DFT results

When Cr_Ga in indium gallium zinc oxide (InGaZnO4) (space group P2/m, no. 10) (Ga and Zn ordered in rows, charge +2, spin 1/2, about Cs symmetry, nucleus: O with 1 Cr at 1.80 Å and 3 In at 2.26 to 2.40 Å, 1.8 Å from the atom with the most spin) is calculated with HSE06 hybrid DFT, the principal ¹⁷O hyperfine value (smallest in size) is 8.01 MHz, the principal ¹⁷O hyperfine value (middle in size) is 9.13 MHz, the principal ¹⁷O hyperfine value (largest in size) is -16.8 MHz and the core-polarization part of the isotropic ¹⁷O hyperfine coupling is 1.80 MHz.
We ran HSE06 hybrid DFT on a nearest-neighbor H_i–V_O pair in alpha-quartz GeO2 (space group P3121, no. 152) (charge 0, spin 1/2, about C1 symmetry, nucleus: O with 1 H at 0.98 Å and 2 Ge at 1.80 to 2.17 Å, 3.75 Å from the atom with the most spin) (remark: this charge is never the stable one) and found that its principal ¹⁷O hyperfine value (smallest in size) is -36.7 MHz, its principal ¹⁷O hyperfine value (middle in size) is -36.9 MHz, its principal ¹⁷O hyperfine value (largest in size) is -44.4 MHz and its core-polarization part of the isotropic ¹⁷O hyperfine coupling is 1.20 MHz.
When Mn_In in bixbyite In2O3 (space group Ia-3, no. 206) (charge +1, spin 3/2, on the In site with 6 O at a mean 2.18 Å, about S6 symmetry, nucleus: O with 1 Mn at 1.96 Å and 3 In at 2.21 to 2.28 Å, 1.96 Å from the atom with the most spin, mean of 6 alike) is calculated with HSE06 hybrid DFT, the principal ¹⁷O hyperfine value (smallest in size) is -3.13 MHz, the principal ¹⁷O hyperfine value (middle in size) is -3.73 MHz, the principal ¹⁷O hyperfine value (largest in size) is 7.44 MHz and the core-polarization part of the isotropic ¹⁷O hyperfine coupling is -2.11 MHz.
When S on O's site in alpha-quartz SiO2 (space group P3221) (charge +1, spin 1/2, about C1 symmetry, nucleus: O with 2 Si at 1.59 to 1.63 Å, 2.87 Å from the atom with the most spin) is calculated with HSE06 hybrid DFT, the principal ¹⁷O hyperfine value (smallest in size) is -1.22 MHz, the principal ¹⁷O hyperfine value (middle in size) is -1.32 MHz, the principal ¹⁷O hyperfine value (largest in size) is -16.5 MHz and the core-polarization part of the isotropic ¹⁷O hyperfine coupling is 3.90 MHz.
When N on O's site in beta-Ga2O3 (space group C2/m) (charge 0, spin 1/2, on the O site with 3 Ga at a mean 1.87 Å, about Cs symmetry, nucleus: O with 3 Ga at 1.84 to 1.95 Å, 2.95 Å from the atom with the most spin) is calculated with HSE06 hybrid DFT, the principal ¹⁷O hyperfine value (smallest in size) is -0.31 MHz, the principal ¹⁷O hyperfine value (middle in size) is -0.32 MHz, the principal ¹⁷O hyperfine value (largest in size) is -13.1 MHz and the core-polarization part of the isotropic ¹⁷O hyperfine coupling is 3.37 MHz.
We ran HSE06 hybrid DFT on P_O in zinc oxide (ZnO) (charge 0, spin 1/2, about C1 symmetry, nucleus: O with 4 Zn at 1.97 to 1.99 Å, 3.29 Å from the atom with the most spin) and found that its principal ¹⁷O hyperfine value (smallest in size) is -8.48 MHz, its principal ¹⁷O hyperfine value (middle in size) is -8.68 MHz, its principal ¹⁷O hyperfine value (largest in size) is -27.6 MHz and its core-polarization part of the isotropic ¹⁷O hyperfine coupling is 5.23 MHz.
When Cu_Ti in anatase TiO2 (charge +2, spin 5/2, about Cs symmetry, nucleus: O with 2 Ti at 1.92 to 1.95 Å and 1 Cu at 1.98 Å, 1.98 Å from the atom with the most spin, mean of 2 alike) is calculated with HSE06 hybrid DFT (remark: a lower, rearranged state exists), the principal ¹⁷O hyperfine value (smallest in size) is -8.68 MHz, the principal ¹⁷O hyperfine value (middle in size) is -10.6 MHz, the principal ¹⁷O hyperfine value (largest in size) is -24.0 MHz and the core-polarization part of the isotropic ¹⁷O hyperfine coupling is 4.81 MHz.
When Y_Hf in m-HfO2 (charge +1, spin 1, about C1 symmetry, nucleus: O with 3 Hf at 2.04 to 2.16 Å, 2.7 Å from the atom with the most spin) is calculated with HSE06 hybrid DFT (remark: a lower, rearranged state exists), the principal ¹⁷O hyperfine value (smallest in size) is 0.04 MHz, the principal ¹⁷O hyperfine value (middle in size) is -0.29 MHz, the principal ¹⁷O hyperfine value (largest in size) is -19.1 MHz and the core-polarization part of the isotropic ¹⁷O hyperfine coupling is 5.37 MHz.
When N_i in m-ZrO2 (charge 0, spin 1/2, about C1 symmetry, nucleus: O with 3 Zr at 2.05 to 2.17 Å, 2.52 Å from the atom with the most spin) is calculated with HSE06 hybrid DFT (remark: this charge is never the stable one), the principal ¹⁷O hyperfine value (smallest in size) is -5.85 MHz, the principal ¹⁷O hyperfine value (middle in size) is -6.06 MHz, the principal ¹⁷O hyperfine value (largest in size) is -30.4 MHz and the core-polarization part of the isotropic ¹⁷O hyperfine coupling is 6.65 MHz.
When F on O's site in hexagonal La2O3 (space group P-3m1) (charge 0, spin 1/2, on the O site with 6 La at a mean 2.73 Å, about C3v symmetry, nucleus: O with 4 La at 2.32 to 2.38 Å, 2.37 Å from the atom with the most spin, mean of 3 alike) is calculated with HSE06 hybrid DFT (remark: this charge is never the stable one; the defect's images may have set the spin's place), the principal ¹⁷O hyperfine value (smallest in size) is 2.05 MHz, the principal ¹⁷O hyperfine value (middle in size) is 2.21 MHz, the principal ¹⁷O hyperfine value (largest in size) is -7.59 MHz and the core-polarization part of the isotropic ¹⁷O hyperfine coupling is 2.10 MHz.
We ran HSE06 hybrid DFT on Cu_Al in α-Al2O3 (space group R-3c, no. 167) (charge +1, spin 1/2, about C1 symmetry, nucleus: O with 1 Cu at 1.86 Å and 3 Al at 1.90 to 2.05 Å, 1.86 Å from the atom with the most spin) and found that its principal ¹⁷O hyperfine value (smallest in size) is 3.70 MHz, its principal ¹⁷O hyperfine value (middle in size) is -11.4 MHz, its principal ¹⁷O hyperfine value (largest in size) is -14.4 MHz and its core-polarization part of the isotropic ¹⁷O hyperfine coupling is -4.50 MHz.
We ran HSE06 hybrid DFT on a nearest-neighbor H_i–B_Si pair in sinoite (Si2N2O) (charge -1, spin 1/2, about C1 symmetry, nucleus: O with 1 B at 1.48 Å and 1 Si at 1.60 Å, 2.29 Å from the atom with the most spin) (remark: this charge is never the stable one) and found that its principal ¹⁷O hyperfine value (smallest in size) is -14.9 MHz, its principal ¹⁷O hyperfine value (middle in size) is -15.0 MHz, its principal ¹⁷O hyperfine value (largest in size) is -36.1 MHz and its core-polarization part of the isotropic ¹⁷O hyperfine coupling is 5.29 MHz.
When Cu on Ti's site in tetragonal SrTiO3 (space group I4/mcm) (charge -2, spin 1/2, about C1 symmetry, nucleus: O with 1 Ti at 1.80 Å, 1 Cu at 2.07 Å and 4 Sr at 2.60 to 2.87 Å, 2.07 Å from the atom with the most spin) is calculated with HSE06 hybrid DFT (remark: some of the distortion may be the host's own), the principal ¹⁷O hyperfine value (smallest in size) is -16.8 MHz, the principal ¹⁷O hyperfine value (middle in size) is -16.9 MHz, the principal ¹⁷O hyperfine value (largest in size) is -31.3 MHz and the core-polarization part of the isotropic ¹⁷O hyperfine coupling is 3.34 MHz.
When a vacancy of Si next to interstitial O in diamond cubic Si (space group Fd-3m) (charge -1, spin 1/2, about C2v symmetry, nucleus: O with 2 Si at 1.68 Å, part of the defect, 3.05 Å from the atom with the most spin) is calculated with HSE06 hybrid DFT, the principal ¹⁷O hyperfine value (smallest in size) is 5.96 MHz, the principal ¹⁷O hyperfine value (middle in size) is 9.35 MHz, the principal ¹⁷O hyperfine value (largest in size) is 11.0 MHz and the core-polarization part of the isotropic ¹⁷O hyperfine coupling is 2.01 MHz.
We ran HSE06 hybrid DFT on Al_Zr in ordered Hf0.5Zr0.5O2 (space group Pc, no. 7) (polar orthorhombic phase, Hf and Zr in alternate (001) planes, charge 0, spin 1/2, about C1 symmetry, nucleus: O with 2 Zr at 2.00 to 2.26 Å and 1 Hf at 2.13 Å, 2.68 Å from the atom with the most spin) (remark: a lower, rearranged state exists) and found that its principal ¹⁷O hyperfine value (smallest in size) is -0.59 MHz, its principal ¹⁷O hyperfine value (middle in size) is -0.83 MHz, its principal ¹⁷O hyperfine value (largest in size) is -27.7 MHz and its core-polarization part of the isotropic ¹⁷O hyperfine coupling is 7.48 MHz.
When a nearest-neighbor V_Mg–V_Mg pair in magnesium oxide (MgO) (charge -2, spin 1, about D2h symmetry, nucleus: O with 5 Mg at 2.01 to 2.06 Å, 3.16 Å from the atom with the most spin, mean of 4 alike) is calculated with HSE06 hybrid DFT, the principal ¹⁷O hyperfine value (smallest in size) is -0.37 MHz, the principal ¹⁷O hyperfine value (middle in size) is 0.61 MHz, the principal ¹⁷O hyperfine value (largest in size) is -5.70 MHz and the core-polarization part of the isotropic ¹⁷O hyperfine coupling is 1.84 MHz.